* LuWRe (space group Imma): PBEsol with the coupling to phonons Sommerfeld coefficient γ 4.77 mJ/(mol K²)
* LaPd2Ga3 (space group P6/mmm): PBEsol with the coupling to phonons Sommerfeld coefficient γ 8.60 mJ/(mol K²)